DFT results

DFT-PBE run on Ge2 N4 Sn1 [R3m] finished: calculated density = 6.646 g/cm^3, average nearest-neighbor distance = 2.003 Å, unit-cell parameter a = 6.069 Å, unit-cell edge length c = 15.04 Å, mean Sn–neighbor distance (4 nearest neighbors) = 2.100 Å
DFT-PBEsol run on sphalerite-type CdSe, neutral Cd self-interstitial, Se-rich environment, 32 atoms per supercell finished: defect formation enthalpy ΔH_f = 3.18 eV
HSE03 run on PbTiCl6 [R3], sheet, 1 layer (remark: doubtful) finished: CBM depth below vacuum = 5.31 eV
DFT-PBE run on Ge5 Si1(010) surface [Imm2], 12.1-Å-thick slab passivated with hydrogen finished: surface formation energy with respect to the bulk and H2 molecules = 0.355 J/m²
r2SCAN+D3(BJ) run on Cd2GeSiO6 [R3], Bi substituting for Si, 1 in 4 finished: substitution energy E_sub = 6.74 eV
DFT-PBE run on SnSTe [F-43m], (001) surface, 5.6 Å film finished: workfunction = 4.71 eV
vdW-DF-cx run on beta-Si3N4 [P63/m], Ge substituting for N (site 1 of 2), 1 in 16 (remark: doubtful) finished: total magnetic moment per cell = 0.500 μ_B, largest local spin magnetic moment μ_spin = 0.226 μ_B
DFT-PBEsol run on Cd1 Hg3 Te6 Zn2 [P3m1], neutral vacancy on the Hg sublattice (site 1 of 3), 36-atom supercell finished: average outward displacement of the defect's nearest neighbors = -0.336 Å, maximum host-atom displacement = 0.357 Å
DFT-PBEsol run on Al1 Ga3 O8 Zn2 [R-3m], neutral vacancy on the O sublattice (next to 3 Ga and 1 Zn), 28-site supercell, all Δμ = 0 relative to the elemental phases finished: defect formation enthalpy ΔH_f = 4.94 eV
PBE+D3 run on Sb4 Se3 Te3 [C2/m], nanosheet, 2-layer-thick film finished: average electron effective mass = 0.10 mₑ
LDA+U run on tetragonal scheelite BiVO4(001) surface, 8.7 Å thick layer finished: E_surf = 0.77 J/m²
CHGNet 0.3.0 (machine-learned potential) run on Co1 Ni1 O6 Ti1 Zr1 [R3] finished: second-order elastic constant C44 = 35.31 GPa, largest normal-mode wavenumber at the simulation cell's Brillouin-zone center = 572.4 cm-1, enthalpy of mixing ΔH_mix from the R3 end members CoNiTi2O6 and CoNiZr2O6 = 2.564 meV/atom, Poisson's ratio (Hill) = 0.349, polycrystalline longitudinal elastic wave velocity v_l = 5.675 km s⁻¹, speed of sound (shear waves, polycrystal) = 2.733 km s⁻¹